rocksalt MgO with 4 Mg replaced by Ba in a supercell of 16 formula units, SG P1, 1 SQS cell, unstressed, pc axes a ≤ b ≤ c / LDA (remark: not checked against measurements; the rock-salt cell is probably only metastable; the rock-salt cell is partly reconstructed) / max(abs(α − 90°), abs(β − 90°), abs(γ − 90°)) 5.2 degrees
amorphous SiO₂ with a surface OH concentration of 4.1 per nm², reaction O-H* + O-NbF4* → (O)2NbF3* + HF (later ligand exchange; following O-H* + NbF5 → O-NbF4* + HF; the grafted Nb is bonded to one O and one OH of the surface), A = 1.45 nm² per surface cell / rev-vdW-DF2//r2SCAN+rVV10 (remark: r2SCAN+rVV10 missed its lab check on barriers; a lower path may exist; one patch of a glass that a learned potential made; the saddle may be that of another motion) / forward reaction barrier, E_a,fwd 1.13 eV / reverse barrier from the adsorbed products 0.03 eV / overall kinetic barrier for reaction and desorption (largest cumulative climb between any state and a later one) 1.31 eV
the gas-phase oxidative addition Mo(CH2CHCHCH2)2 + CH3CH2I → Mo(CH2CHCHCH2)2(C2H5)I / ωB97X-D3(BJ) (remark: the path may end in a higher isomer of the product) / carbon–iodine distance across the broken bond in the product 4.48 Å / product Mayer bond order for the broken carbon–iodine bond 0.00 / product Mo-C bond length (bond formed by the reaction) 2.17 Å / Mayer bond order of the new Mo-C bond in the product 0.95 / product Mo-I bond length (bond formed by the reaction) 2.79 Å / Mayer bond order of the new Mo-I bond in the product 0.94
the reaction SiH2Br* → SiH2* + Br* on Sc/Si-terminated ScSi(010) (axes c < a < b) / harmonic transition-state theory on rev-vdW-DF2 (remark: this method missed its lab check on barriers; no saddle was found on the path) / 300 °C reverse rate constant per site at unit coverages, log10(k/s⁻¹) 6.6
amorphous InGaO_x (In/Ga = 2/1), Ga atom (bonded to 4 O; 3.71 Å from the defect) at interstitial H (charge -1; as H on metal; nearest metals Ga at 1.6 Å, In at 2.3 Å, In at 2.9 Å, In at 3.5 Å and In at 3.6 Å) / HSE06 on r2SCAN geometries (remark: such values missed their lab check; a learned potential made the glass; usually not the lowest form at this charge; includes a lasting rearrangement of the glass) / ⁷¹Ga quadrupolar coupling constant C_Q 22.7 MHz
gas-phase protolysis Ti(N(CH3)2)2Cl2 + HI → Ti(N(CH3)2)2ClI + HCl / transition-state theory with Eckart tunneling on PW6B95-D3(BJ)//ωB97X-D3(BJ) (remark: the same calculation in ωB97M-V missed its lab check on rates) / log10(k_∞/cm³ molecule⁻¹ s⁻¹) at 100 °C -19.3 / log10(k_∞/cm³ molecule⁻¹ s⁻¹) at 200 °C -18.2 / log10(k_∞/cm³ molecule⁻¹ s⁻¹) at 300 °C -17.4 / log10(k_∞/cm³ molecule⁻¹ s⁻¹) at 400 °C -16.8
Ti diffusion along the Σ5 (001) twist grain boundary in fcc Al / r²SCAN (remark: this method missed its lab check) / activation energy for migration of the Ti–vacancy pair on Al sites along [1̄30] 1.42 eV / E_m(Ti_i) along [310], interstitial or interstitialcy 1.01 eV / E_m(Ti_i) along [1̄30], interstitial or interstitialcy 1.03 eV
boron nitride, lattice N atom given an initial recoil energy, hexagonal BN structure, bonded to 3 B, 192-atom cell at 0 K, at r2SCAN+rVV10's lattice, kicked about 3° off [0001], 88° from pointing at a bonded neighbour, on a line that passes 0.2 Å from the B atom 3.2 Å ahead, one trajectory after a recoil of 32.6 eV / RPBE on r2SCAN geometries (remark: not checked against measurements) / stored energy E_stored of the displacement damage after structural relaxation 9.55 eV
oxygen vacancy near the a-La₂O₃/a-SiO₂ interface, z = 2.2 Å into a-La₂O₃ (z = 0 at interface 2), bonding neighbors: 4 La / HISS (remark: one site in one model; shallow levels aren't counted; a nearby site is lower; a lower state of another sort isn't counted; a lower structure may be missing) / lowest-formation-energy charge state with the Fermi level at the valence band edge of amorphous La₂O₃ 2 e / q(E_F = E_CBM), a-La₂O₃ 0.00 e
rutile TiO2 with 3 V for Ti and 1 Li for Ti in 16 formula units, lowest arrangement found, stress-free, space group P1, the ideal rutile cell's axes a ≤ b / r2SCAN+rVV10 (remark: this method missed its lab check; functionals disagree on whether it's polar; the cell is polar, so this may be a frozen ferroelectric's response; undoped rutile TiO2 comes out much too soft) / soft-mode frequency along the a axis 27 cm^-1 / soft phonon frequency for polarization along b 27 cm^-1 / soft-mode frequency along the c axis 88 cm^-1 / Δε_soft/ε_ion along a 0.74 / proportion of the ionic dielectric response along b arising from the soft phonon 0.75 / c-axis soft-mode contribution normalized to the c-axis ionic dielectric constant 0.26
titanium diboride (P6/mmm), rhodium substituting for boron (Rh_{B}), chemical potentials bounded by the elemental phases or spontaneous vacancy formation, competing compounds not considered / r²SCAN (remark: not checked against measurements; may not be converged with the cell's size) / dissolution energy of Rh from bulk Rh (Ti-rich) 4.11 eV / dissolution energy of Rh from bulk Rh (B-rich) 5.79 eV
w-AlN with 6.25% Zr and 2.08% compensating vacancies on the cation sublattice, (0001) film, ε_xx = ε_yy = +1%, single SQS cell (Al₄₄Zr₃N₄₈), lowest unconstrained switching pathway found, 48 f.u. switched / r²SCAN (remark: not checked against measurements) / switching barrier E_b 73.1 meV per formula unit
amorphous mixed oxide of indium, gallium and zinc in the atomic proportions 1:1:2, Ga atom (bonded to 4 O; 3.51 Å from the defect) at an O vacancy (charge +2; the missing O was bonded to 1 Ga and 3 Zn; nearest metals Zn at 2.1 Å, Zn at 2.3 Å, Ga at 2.9 Å, Zn at 2.9 Å and Zn at 3.4 Å) / r²SCAN (remark: such values missed their lab check; a learned potential made the glass) / ⁷¹Ga quadrupolar coupling constant C_Q 8.0 MHz / quadrupole asymmetry parameter η 0.57
O vacancy near the interface of HfO₂/SiO₂ on the (001) surface of Si, 0.3 Å into the Si from interface 1, the upper (001) face of Si against SiO2, total charge 0, reaction: Si-Si + NH3 → Si-NH2 + H-Si / HISS (remark: one path at one site in one model; the molecule starts bonded to another atom; not checked against measurements) / ΔE_IS vs. neutral site + NH₃(g) -1.80 eV
amorphous mixed oxide of indium, gallium and zinc in the atomic proportions 4:1:1, H atom (of a hydroxyl; nearest O at 0.969 and 2.29 Å; its O has Zn at 2.06 Å (which has 4 O), In at 2.28 Å (6 O), In at 2.32 Å (5 O)) at interstitial H (charge -1; as a hydroxyl; nearest metals Zn at 2.4 Å, In at 2.6 Å, In at 2.7 Å, In at 3.0 Å and In at 3.3 Å) / r²SCAN (remark: such values missed their lab check, which had only other elements; a learned potential made the glass; metals trap two of the electrons, and in HSE06 such forms are almost never as stable as charge +1; includes a lasting rearrangement of the glass) / ²H QCC (C_Q) 0.292 MHz / quadrupole asymmetry parameter η 0.04
(0001) surface of α-Al₂O₃, hydroxylated with 15.3 bridging OH per nm², reaction O-TaCl4* + H2O → O-TaCl3(OH)* + HCl (co-reactant's ligand exchange; following O-H* + TaCl5 → O-TaCl4* + HCl; the grafted Ta is bonded to one O and two OH of the surface), in-plane supercell area of 1.37 nm² / transition-state theory on RPBE//r2SCAN+rVV10 (remark: r2SCAN+rVV10 missed its lab check on barriers; a higher saddle may lie on the way; a lower path may exist) / log10 of the reaction rate per free site (s⁻¹) from the gas phase at 1 Torr and 100 °C -7.1 / log10 of the reaction rate per free site (s⁻¹) from the gas phase at 1 Torr and 200 °C -5.3 / log10 of the reaction rate per free site (s⁻¹) from the gas phase at 1 Torr and 300 °C -4.0 / log10 of the reaction rate per free site (s⁻¹) from the gas phase at 1 Torr and 400 °C -3.1 / base-10 logarithm of the forward reaction rate constant (s⁻¹) from the adsorbed complex at 100 °C 0.2 / base-10 logarithm of the forward reaction rate constant (s⁻¹) from the adsorbed complex at 200 °C 2.6
bare Ru(0001), band of the symmetric Ru-C stretch of CH2 bonded to C and two Ru (one mode per cell) at the reacting site after the step Et* → CH2=CH2* + H* (earlier: Et is adsorbed alone), 1.0 nm² cell / rev-vdW-DF2 (remark: such values missed their lab check in r2SCAN+rVV10; the product may have lower forms) / band position (harmonic approximation) 373 cm^-1
hafnium zirconate (Pc), lanthanum-silicon pair (La_{Zr}–Si_{Hf}), polar orthorhombic phase, Hf and Zr in alternate (001) planes, charge -1, atom: Si with 4 O at 1.65 to 1.70 Å, part of the defect / PBEsol ΔSCF on r2SCAN geometries (remark: such values missed their lab check; the frozen core may make Si's shifts 10 to 20% too large) / ΔE_B(Si 2p) relative to Si_Hf (q = 0) -0.39 eV
Bi at the fcc Cu Σ7(111) twist grain boundary, 1 solute atom per 1.16 nm² / RPBE (remark: the same calculation in r2SCAN missed its lab check) / lowest segregation energy, referenced to a substitutional site in bulk Cu (negative values favour segregation) -0.45 eV
intermetallic OsAl (Pm3̄m), silicon diffusing by the vacancy mechanism, initial configuration Si on Os site plus V(Os), ground-state pair has Si shifted to the Al site / r²SCAN / Bader charge on Si in the most stable configuration 0.91 e / Si magnetic moment in the lowest-energy configuration 0 μ_B / relaxation volume Ω_rel of the lowest-energy state 0.9 Å^3 / shortest Si-Os distance in the lowest-energy state 2.41 Å / shortest Si-Al distance in the lowest-energy state 2.86 Å
anatase polymorph of TiO₂ with 1 In and 1 V incorporated substitutionally at Ti sites for every 16 formula units, energetically preferred among sampled configurations, mechanically free, P1 structure / HSE06 on r2SCAN+rVV10 geometries (remark: not checked against measurements) / calculated VBM–CBM gap 3.5 eV
bixbyite diindium trioxide, osmium substituting for indium (Os_{In}), 6-coordinate In site, mean In–O bond length 2.18 Å, spin-only moments 2 μB (charge +3) and 3 μB (charge +2), charge +3 in a higher-lying local minimum / HSE06 (remark: such energies were too low in their lab check) / vertical photoluminescence energy for electron capture at charge +3 1.40 eV
amorphous InZnO_x (In/Zn = 2/1), In atom (neighbours O at 2.10, 2.13, 2.16, 2.16, 2.22 and 2.54 Å; nearest metal In at 3.13 Å; 2.95 Å from the defect) at interstitial H (charge +1; as a hydroxyl; nearest metals In at 2.6 Å, Zn at 2.6 Å, In at 2.7 Å, In at 2.7 Å and In at 3.0 Å) / HSE06 on r2SCAN geometries (remark: such values missed their lab check, which had only other elements; a learned potential made the glass; includes a lasting rearrangement of the glass) / ¹¹⁵In quadrupole coupling C_Q (eQV_zz/h) 267 MHz / quadrupole asymmetry parameter η 0.08
wurtzite GaN (P63mc), Ge on Ga's site next to interstitial N, charge +1, spin 1/2, about C1 symmetry, nucleus: Ga with 4 N at 1.93 to 1.95 Å, 4.54 Å from the atom with the most spin / HSE06 / ⁶⁹Ga nuclear quadrupole coupling eQV_zz/h -5.10 MHz / η 0.37 / N↑ − N↓ in the atom's Voronoi cell 0.004 electrons / l = 0 projected spin population in the atom's PAW sphere 0.001 electrons / atomic p spin population ρ_p (PAW sphere) 0.003 electrons / integrated d spin density inside the atomic PAW sphere 0.001 electrons
B at an Zr site in a-Ru₅₀Zr₅₀, arithmetic mean over sites / r²SCAN (remark: not checked against measurements; a learned potential made the glass; only 1 site gave a value) / E_sub (vs. bulk B and bulk Zr) 1.85 eV
reaction Ir(EtCp)(cod)* + O* → Ir(cod)* + cyclo[C(CH2CH3)(O)CHCHCHCH]* on Ir(211), cod: 1,5-cyclooctadiene / harmonic transition-state theory on r2SCAN+rVV10//rev-vdW-DF2 (remark: the same calculation in rev-vdW-DF2 missed its lab check on barriers; an adsorbate's ring lies on the surface, and has nearly left its metal; the saddle is only one stage's, and another may be higher; the barrier may be far too high, as the path may not begin at the reactant's lowest pose; DFT didn't follow the whole path) / log10 of the forward rate constant in site⁻¹ s⁻¹ at 200 °C and unit coverages -10.1 / log10 of the forward rate constant in site⁻¹ s⁻¹ at 300 °C and unit coverages -6.0 / log10 of the forward rate constant in site⁻¹ s⁻¹ at 400 °C and unit coverages -3.2
amorphous GaZnO_x (Ga/Zn = 1/1), Ga atom (with a share of the trapped electrons; neighbours O at 1.82, 1.90 and 2.00 Å; nearest metal Zn at 2.39 Å; 1.39 Å from the defect) at an O vacancy (charge 0; the missing O was bonded to 2 Ga and 1 Zn; nearest metals Ga at 1.4 Å, Zn at 1.8 Å, Ga at 2.0 Å, Zn at 3.1 Å and Zn at 3.2 Å) / r²SCAN (remark: such values missed their lab check; a learned potential made the glass) / ⁷¹Ga quadrupolar coupling constant C_Q -33.1 MHz / quadrupole asymmetry parameter η 0.47
the gas-phase dissociative electron attachment e⁻ + ScH(OiPr)2 → Sc(OiPr)2 + H⁻ / B2GP-PLYP-D3(BJ)//ωB97X-D3(BJ) (remark: not checked against measurements) / minimum energy thermochemically required for the reaction at 0 K 2.49 eV
amorphous mixed oxide of indium, gallium and zinc in the atomic proportions 3:2:1, O atom (bonded to 2 In and 2 Ga; 3.62 Å from the defect) at interstitial H (charge -1; as H on metal; nearest metals In at 1.8 Å, Ga at 2.4 Å, Ga at 2.9 Å, In at 2.9 Å and Zn at 3.0 Å) / HSE06 on r2SCAN geometries (remark: such values missed their lab check; a learned potential made the glass; usually not the lowest form at this charge) / C_Q (e²qQ/h) of ¹⁷O 2.76 MHz
clean Pd(111) surface, surface Pd atom (bonded to 9 Pd, and to C and Al of the adsorbate; 0.2 Å above the adsorbate-free surface's top heavy atom) beside the adsorbed product of the step AlMe3 → AlMe2* + Me*, adsorbed at an areal density of 0.95/nm² / RPBE ΔSCF on r2SCAN+rVV10 geometries (remark: its lab check passed, but had no case like this; the product may have lower forms) / E_B(Pd 3d5/2) (E_F = 0, calibrated to one experimental line) 335.91 eV / ΔBE(Pd 3d5/2) vs. the substrate peak 0.82 eV
F-terminated m-HfO₂(1̄11) (18.3 F nm⁻²), surface Hf atom (bonded to 3 O and 4 F, and to O of the adsorbate; 2.2 Å below the adsorbate-free surface's top heavy atom) beside intact adsorbed dicobalt hexacarbonyl tert-butylacetylene, adsorbed at an areal density of 0.76/nm² / HSE06 ΔSCF on r2SCAN+rVV10 geometries (remark: its lab check passed, but had no case like this; the surface is metastable, as it has a lower form; its calibration, in a metal, may not carry over; a bond of the surface opens; less sure, as electrons probably drifted into a level that the hole pulls down; less sure for a transition metal in a compound) / Hf 4f7/2 core-level binding energy (CLBE, from the surface's pre-adsorption vacuum level, aligned to one measured peak) 24.89 eV
vitreous GeO₂, one HF molecule, most stable site in a single supercell, center 2.44 Å from the nearest unperturbed host atom, shortest guest–host distance d(H–O) = 1.61 Å, static / r2SCAN+rVV10 (remark: a learned potential made the glass) / total Bader charge of the molecule -0.03 e / molecular bond distance d_mol 0.970 Å / largest single-atom displacement of the glass network 0.23 Å / glass deformation energy E_def 0.21 eV